First-principles data

[DFT (r2SCAN)] GdSb₂O₄I in P2₁/c (remark: the magnetic order is undecided): highest magnetic moment on any atom = 6.86 μB, magnetization = 0.00 T, energy gain of the FM state over the most stable alternative spin configuration = -1 meV per magnetic atom
[DFT (r2SCAN)] Gd₃YO₆ (gadolinium yttrium oxide) in R3̄: mean atomic volume = 16 Å3/atom
[DFT (r2SCAN)] lithium metathiogermanate (Li₂GeS₃) in Cmc2₁: crystal density = 2.40 g/cm^3, energy relative to the most stable decomposition products = 42 meV per atom, E_coh = 3.64 eV atom⁻¹
[RPBE] CuNbTe₂ (copper niobium telluride) in P2₁/m, (101̄) slab: nitrogen adsorption energy calculated with the RPBE functional = 0.77 eV